Computed values

| Crystal | Case | Method | Remark | Mean H-O ICOHP (added H bonded to 1 O) [eV] | Mean H-O bond order ICOBI (added H bonded to 1 O) |
|---|---|---|---|---|---|
| surface formed by adsorbing HCl on bare rutile GeO2(110) at an areal density of 8.4 nm⁻² | 1.07 nm² surface cell | r2SCAN+rVV10 | from a provisional projection; sensitive to the slab's thickness | -8.37 | 0.66 |
| a rearranged form of fluorinated hexagonal La2O3(0001), with F, after adsorbing 0.8 HF per nm² | 1.20 nm² cell | r2SCAN+rVV10 | a rebuilt layer, which a real surface needn't reach; from a provisional projection | -9.42 | 0.84 |
| HBr-treated bixbyite Y2O3(111) (bare before treatment, 3.1 HBr/nm² adsorbed) | 1.94 nm² surface cell | r2SCAN+rVV10 | a rebuilt layer, which a real surface needn't reach; from a provisional projection | -9.33 | 0.81 |